Simulation summary

crystal & space group & case & functional & remark & result \\
\hline
SnCs$_2$Br$_2$Cl$_2$I$_2$ & No. 69 & - & SCAN+rVV10 & doubtful: it includes the strain energy of another functional's geometry & formation energy -1.5 eV/atom \\
LiNbO3-type MgTiO3 & R3c & Pb substituting for Ti, 1 in 8 & DFT-HSE06 & - & unit-cell parameter a 5.099 Å; lattice constant c 13.83 Å; mean distance between the dopant and its 3 nearest neighbours 2.071 Å; relative change in mean atomic volume 2.473 % \\
In2BiTe & R-3m & - & DFT-r2SCAN & - & unit-cell parameter a 4.379 Å; lattice constant c 21.97 Å \\
ordered In$_{0.25}$Ga$_{0.75}$P & No. 38 & nitrogen dopant on a phosphorus site ($\mathrm{N_{P}}$) (next to 4 Ga), on 1 of 16 sublattice sites & DFT-PBEsol & - & substitution energy 1.5 eV \\
K$_2$SiH$_6$ & No. 164 & neutral vacant hydrogen site ($\mathrm{Va_{H}}$), 54-atom supercell, referenced to the pure elements & DFT-PBEsol & - & E$_{form}$ 1.2 eV \\
AuAl & P4/nmm & (101) surface, 8.8 Å film & rMS-RPBEl & - & vacuum work function 4.2 eV \\
Hf$_2$CSe MAX phase & - & (11$\bar{2}$0)-oriented surface, film 8.5 angstroms in thickness & DFT-r2SCAN & - & mean nearest-neighbour (NN) spacing 2.344 Å; height difference between the highest and lowest nuclei in the film 7.567 Å; shortest interatomic distance 2.172 Å \\
PbHf$_3$ & No. 221 & - & DFT-HSE06 & - & electronic DOS in a window of about ±0.4 eV centered on the Fermi energy 0.713 states/eV per atom; Hill-averaged shear modulus G$_H$ 57.18 GPa; Young's modulus E in the Hill approximation 146.1 GPa; elastic tensor component C$_{11}$ 151.7 GPa; elastic tensor component C$_{12}$ 88.09 GPa; elastic tensor component C$_{44}$ 84.68 GPa \\
ordered PtSe$_{0.125}$S$_{0.875}$ & No. 1 & - & HLE17 & doubtful & hole conductivity effective mass (directional harmonic mean) 0.871 m_e \\
Fe$_2$Yb & No. 194 & cobalt dopant on an iron site ($\mathrm{Co_{Fe}}$) (site 1 of 2), Co doping level: 12.5% & DFT-PBEsol & - & unit-cell parameter a 4.954 Å; lattice constant c 8.161 Å; mean distance between the dopant and its 6 nearest neighbours 2.498 Å; relative change in mean atomic volume 0.837 % \\
ThK$_2$F$_6$ & No. 189 & neutral vacant fluorine site ($\mathrm{Va_{F}}$) (10-fold site), calculated in a cell of 27 atoms & DFT-PBEsol & - & net spin magnetization integrated over the cell 1 Bohr magnetons; max. atomic spin moment m$_s$ 0.112 Bohr magnetons \\
Ga$_3$Al$_5$P$_4$As$_4$ & No. 8 & - & DFT-PBEsol & - & average electron effective mass 0.22 m_e \\